DFT results

## Fe at the coincidence interface of Mo(110) with O-terminated α-quartz SiO2(0001), one solute atom per 1.19 nm², matched at 17:6 surface cells, rotated by 4.7°, SiO2 strained by -0.9% and -4.3%
r2SCAN meta-GGA results
remark: not checked against measurements; an idealized interface, with no sites tried inside the SiO2; the partner has distorted; the conductor would break within itself first; the fracture surfaces are metastable; the bare oxygen-rich face may have a lower form
E_seg^FS, solute from a bulk substitutional site in Mo to the Mo fracture surface (negative = binding): -0.59 eV

## Ca at the coincidence interface of Mo(001) with TiN(001), one solute atom per 0.79 nm², matched at 8:9 surface cells, rotated by 45°, TiN strained by -0.7% and -0.7%
r2SCAN meta-GGA results
remark: not checked against measurements; an idealized interface, with no sites tried inside the TiN
E_seg^FS, solute from a bulk substitutional site in Mo to the Mo fracture surface (negative = binding): -4.68 eV

## Pt at a Σ17(530)[001] STGB of bcc Mo, solute concentration at the boundary of 1 atom/0.87 nm²
r2SCAN meta-GGA results
remark: not checked against measurements
FS segregation energy with the solute in its most stable site on either fracture surface, substitutional site in bulk Mo as zero (negative = bound): -1.77 eV

## Fe at the Mo(110)/β-Si3N4(0001) coincidence interface, one solute atom per 1.05 nm², with Si3N4 strained 3.6% and 1.5% to fit a 15:2 surface-cell match at 19.5° rotation
r2SCAN meta-GGA results
remark: not checked against measurements; an idealized interface, with no sites tried inside the Si3N4; the fracture surfaces are metastable; the parted face has a broken bond, near which the guest sits; includes a transfer of charge that parted faces wouldn't have
free-surface segregation energy of a substitutional solute in bulk molybdenum, segregated to the Si3N4 fracture surface (negative if bound): -1.80 eV

## Ar at the coincidence interface of Mo(110) with Al-terminated α-Al2O3(0001), one solute atom per 0.77 nm², matched at 11:4 surface cells, rotated by 7.1°, Al2O3 strained by 2.4% and -3.9%
r2SCAN meta-GGA results
remark: not checked against measurements; an idealized interface, with no sites tried inside the Al2O3; the cell's two interfaces act on each other across the thin layer; a lower, rearranged form isn't counted
E_seg^FS, solute from a bulk substitutional site in Mo to the Mo fracture surface (negative = binding): -8.63 eV

## Mg segregant at the Ta-terminated Mo(110)/WC-type TaN(0001) coincidence interface, one solute atom per 1.05 nm², with TaN strained 1.4% and -0.7% to fit a 15:14 surface-cell match at 0.4° rotation
r2SCAN meta-GGA results
remark: not checked against measurements; an idealized interface, with no sites tried inside the TaN; the host has moments that may be an artifact
E_seg^FS, solute from a bulk substitutional site in Mo to the Mo fracture surface (negative = binding): -1.28 eV

## zinc segregated at the Mo(110)∥Ru(0001) coincidence interface, A = 1.05 nm² per solute, coincidence lattice of 15:16 surface meshes, azimuthal rotation 24.7°, Ru strained by 3% and 0.9%
r2SCAN meta-GGA results
remark: not checked against measurements; an idealized interface, with no sites tried inside the Ru
E_seg^FS (solute on the Ru fracture surface vs. substitutional in bulk Mo, negative if bound): -0.85 eV